Simulation summary

SnKH (space group Ama2) was studied in PET-OMat-S+D3(BJ) (machine-learned potential), where its bulk modulus equals 16 GPa.
Zr4Ta2C5 (space group C2/m) was studied in MACE-MPA-0 (machine-learned potential), where its bulk modulus equals 231 GPa.